formula & case & method & remark & ⁷¹Ga quadrupolar coupling constant C_Q [MHz] \\
\hline
low-density amorphous InGaZnO$_4$ (4.75 g/cm³) & Ga atom (bonded to 4 O; 2.95 Å from the defect) at an O vacancy holding one H (charge +1; as H on metal; the missing O was bonded to 1 In, 2 Ga and 1 Zn; nearest metals Ga at 1.9 Å, Ga at 2.2 Å, In at 2.3 Å, Zn at 2.5 Å and Ga at 3.0 Å) & HSE06 on r2SCAN geometries & such values missed their lab check; a learned potential made the glass & -14.7 \\